Compound	Space group	Theory	Result
Ag2PtRhBa6	No. 14	r²SCAN	states at the Fermi level per eV per atom of its element (Ba 5d) 0.73; states at the Fermi level per eV per atom of its element (Rh 4d) 0.14; states at the Fermi level per eV per atom of its element (Pt 5d) 0.077; states at the Fermi level per eV per atom of its element (Ag 4d) 0.017
Rh6NbSc	No. 187	r²SCAN	states at the Fermi level per eV per atom of its element (Sc 3d) 0.37; states at the Fermi level per eV per atom of its element (Nb 4d) 0.50; states at the Fermi level per eV per atom of its element (Rh 4d) 0.61
Al4NiBa	No. 63	r²SCAN	states at the Fermi level per eV per atom of its element (Ba 5d) 0.46; states at the Fermi level per eV per atom of its element (Ni 3d) 0.26; states at the Fermi level per eV per atom of its element (Al 3p) 0.28
Co2Zr3Ge4	No. 12	r²SCAN	states at the Fermi level per eV per atom of its element (Zr 4d) 0.36; states at the Fermi level per eV per atom of its element (Co 3d) 0.40; states at the Fermi level per eV per atom of its element (Ge 4s) 0.010; states at the Fermi level per eV per atom of its element (Ge 4p) 0.075
SnHf3B	No. 63	r²SCAN	states at the Fermi level per eV per atom of its element (Hf 5d) 0.62; states at the Fermi level per eV per atom of its element (Sn 5s) 0.011; states at the Fermi level per eV per atom of its element (Sn 5p) 0.15; states at the Fermi level per eV per atom of its element (B 2p) 0.12
FeMo5V6	No. 71	r²SCAN	states at the Fermi level per eV per atom of its element (V 3d) 0.53; states at the Fermi level per eV per atom of its element (Mo 4d) 0.44; states at the Fermi level per eV per atom of its element (Fe 3d) 0.56
RuNi2Sc5	No. 140	r²SCAN	states at the Fermi level per eV per atom of its element (Sc 3d) 0.82; states at the Fermi level per eV per atom of its element (Ni 3d) 0.41; states at the Fermi level per eV per atom of its element (Ru 4d) 0.18
RuRh2Pt	I-4m2	r²SCAN	states at the Fermi level per eV per atom of its element (Ru 4d) 1.17; states at the Fermi level per eV per atom of its element (Rh 4d) 1.22; states at the Fermi level per eV per atom of its element (Pt 5d) 0.76